Simulation summary

DFT-HSE06 predicts that a substitutional lithium impurity at the germanium site (Li_Ge) in tetragonal ordered Ge₀.₂₅Si₀.₇₅ (P4̄m2, #115) (ordered alloy) (remark: a charge may not be stable; this method missed its lab check on levels) has a zero-phonon energy for hole capture at a centre of charge -1 of 0.50 eV.